First-principles data

rev-vdW-DF2 predicts that the band of the Ru-C stretch of CH bonded to two C and Ru (one mode per cell) at the reacting site before the step O-Ru(C5H5)* + HCOOH → O-Ru(O2CH)* + CpH (earlier: RuCp2 binds at O-H and loses Cp as CpH) on α-cristobalite SiO2(101) with 4.9 single silanols per nm² (1.6 nm² cell) (remark: such values missed their lab check in r2SCAN+rVV10; less sure, as it couples to atoms that were held) has a harmonic frequency ω of 447 cm^-1.
HSE gives oxygen vacancy near the interface of silicon (001) with HfSiO4 (7.1 Å into the amorphous HfSiO4 from interface 1, the upper (001) face of Si against HfSiO4, total charge 0, reaction: the O vacancy + H2 → 2 H on its cations) (remark: one path at one site in one model; not checked against measurements) an E_a,fwd of 0.68 eV, a reverse energy barrier of 1.15 eV and a total-energy change from initial to final state of -0.47 eV.